Calculations on the silicon recoil atom in Si2N2O (sinoite-type, a > b > c, 3 N + 1 O coordinated site, 200 atoms, T = 0 K, PKA direction [0.4 -1 0.14], 32° off the closest bond, passing 0.5 Å from the Si atom 3.0 Å ahead, one run with a 56.3 eV recoil) with r2SCAN molecular dynamics yield a closest O-Si approach in the cell of 1.32 Å and a closest Si-Si approach in the cell of 1.67 Å.